Calculated properties

When an In atom (with a share of the trapped electrons; neighbours O at 2.23, 2.37, 2.50 and 2.50 Å; nearest metal Zn at 2.98 Å; 2.7 Å from the defect) at interstitial H (charge -1; as a hydroxyl; nearest metals Zn at 2.5 Å, In at 2.7 Å, Ga at 2.8 Å, In at 2.8 Å and In at 3.0 Å) in amorphous InGaZnO_x (In/Ga/Zn molar ratio 1/3/2) is calculated with r2SCAN ΔSCF (remark: not checked against measurements; a learned potential made the glass; metals trap two of the electrons, and in HSE06 such forms are almost never as stable as charge +1; includes a lasting rearrangement of the glass; without the cell's charged background, about 0.2 eV higher per unit of positive charge), the ΔBE(In 3d) relative to the In mean in the defect-free film is -0.29 eV.